Within a learned potential, S₀.₆₆Ge₀.₂₅As₀.₀₉ glass is found to have a mass density (ρ) of 2.530 g cm⁻³, a total atomic number density of 33.07 atoms/nm³ and a MCN of 2.598.
Te₀.₅Si₀.₃₅Se₀.₁₅ glass was studied in r2SCAN meta-GGA (remark: a learned potential made the glass), where its static relative permittivity ε_r equals 8.58.
Within r2SCAN with HSE06's shift, In₀.₅₄Sn₀.₂₅Ga₀.₂₁Ox glass (remark: a learned potential made the glass) is found to have a n (λ = 633 nm) of 2.067.
amorphous Sb24Ge11.5S64.5 was studied in r2SCAN+D3 (remark: a learned potential made the glass), where its formation energy E_f equals -0.227 eV per atom.
amorphous Si90Zr10 oxynitride with 90% N was studied in r2SCAN with HSE06's shift (remark: a learned potential made the glass), where its calculated Tauc bandgap E_g equals 3.47 eV and its n (λ = 633 nm) equals 2.098.
Within r2SCAN+rVV10, silicon aluminum yttrium oxynitride glass (Al/(Si+Al+Y) = 0.18, Y/(Si+Al+Y) = 0.18, N/(N+O) = 0.14) (remark: a learned potential made the glass) is found to have a mass density (ρ) of 3.147 g cm⁻³, a Young's modulus E of 104 GPa, an average cation coordination number of 4.49, an avg. bond length of 1.856 Å and a ΔE_f of -2.86 eV per atom.
non-crystalline Co₀.₈₇Nb₀.₁₃ was studied in r2SCAN meta-GGA (remark: a learned potential made the glass), where its mass density (ρ) equals 8.911 g cm⁻³, its average coordination number Z equals 12.6, its avg. bond length equals 2.567 Å and its ΔE_f equals 0.0887 eV per atom.
Within r2SCAN with HSE06's shift, Te₀.₃₇Ge₀.₃As₀.₂S₀.₁₃ glass (remark: a learned potential made the glass; this method failed a lab check: Tauc gap, between like materials) is found to have a calculated Tauc bandgap E_g of 0.599 eV.
Se₀.₅₉₂Ge₀.₂₁Te₀.₁₉₈ glass was studied in HSE06 hybrid DFT (remark: a learned potential made the glass), where its calculated energy gap excluding band tails equals 2.04 eV.
Within r2SCAN with HSE06's shift, silicon boron oxynitride glass (B/(Si+B) = 0.14, N/(N+O) = 0.86) (remark: a learned potential made the glass) is found to have a calculated Tauc bandgap E_g of 4.39 eV and a n (λ = 633 nm) of 1.966.
S₀.₄Ge₀.₂₉As₀.₁₆Ga₀.₁₅ glass was studied in HSE06 hybrid DFT (remark: a learned potential made the glass), where its calculated energy gap excluding band tails equals 1.98 eV.
Within r2SCAN meta-GGA, amorphous Fe44Co35B21 (remark: a learned potential made the glass) is found to have a mass density (ρ) of 7.745 g cm⁻³, an average coordination number Z of 12.2, an avg. bond length of 2.443 Å and a ΔE_f of -0.00117 eV per atom.
Within r2SCAN meta-GGA, non-crystalline Ta₀.₅₂Hf₀.₃W₀.₁₈ (remark: a learned potential made the glass) is found to have a mass density (ρ) of 15.63 g cm⁻³, an average coordination number Z of 12.6, an avg. bond length of 3.022 Å and a ΔE_f of 0.184 eV per atom.
B₀.₅₉Si₀.₄₁O₁.₇₁ glass was studied in r2SCAN meta-GGA (remark: a learned potential made the glass), where its static relative permittivity ε_r equals 3.61.
Ta₀.₈₂Zr₀.₁₂Ti₀.₀₆O₂.₄₁ glass was studied in r2SCAN with HSE06's shift (remark: a learned potential made the glass), where its calculated Tauc bandgap E_g equals 4.67 eV and its n (λ = 633 nm) equals 2.082.
amorphous Sb20Ge14Se50S16 was studied in r2SCAN with HSE06's shift (remark: a learned potential made the glass), where its n (λ = 1550 nm) equals 2.709.
Within r2SCAN with HSE06's shift, Se₀.₆Ge₀.₂₅Te₀.₁₅ glass (remark: a learned potential made the glass) is found to have a n (λ = 1550 nm) of 2.678.
Si₀.₄₂La₀.₃₆Al₀.₂₂O₁.₇₁ glass was studied in HSE06 hybrid DFT (remark: a learned potential made the glass), where its calculated gap with tail states equals 5.69 eV.
Te₀.₃₉Sb₀.₂₅Se₀.₂₅Ge₀.₁₁ glass was studied in r2SCAN+rVV10 (remark: a learned potential made the glass), where its mass density (ρ) equals 5.405 g cm⁻³, its Young's modulus E equals 20.0 GPa, its average coordination number Z equals 2.63, its avg. bond length equals 2.711 Å and its ΔE_f equals -0.0631 eV per atom.
Si₀.₄₆Y₀.₂₇Al₀.₁₆₅Ta₀.₁₀₅O₁.₈₃ glass was studied in HSE06 hybrid DFT (remark: a learned potential made the glass), where its calculated gap with tail states equals 5.41 eV.
Within r2SCAN with HSE06's shift, Ti₀.₉₂Pb₀.₀₈O₁.₉₂ glass (remark: a learned potential made the glass) is found to have a calculated Tauc bandgap E_g of 3.88 eV and a n (λ = 633 nm) of 2.451.
La₀.₈₈Si₀.₁₂O₁.₅₆ glass was studied in r2SCAN meta-GGA (remark: a learned potential made the glass), where its static relative permittivity ε_r equals 23.7.
Bi₀.₆₆Al₀.₀₉Te₀.₂₅O₁.₆₂ glass was studied in r2SCAN+rVV10 (remark: a learned potential made the glass), where its mass density (ρ) equals 7.381 g cm⁻³, its Young's modulus E equals 43.9 GPa, its average cation coordination number equals 4.77, its avg. bond length equals 2.184 Å and its ΔE_f equals -1.43 eV per atom.
S₀.₅₂Ag₀.₂₄Ge₀.₂₄ glass was studied in r2SCAN with HSE06's shift (remark: a learned potential made the glass), where its n (λ = 1550 nm) equals 2.553.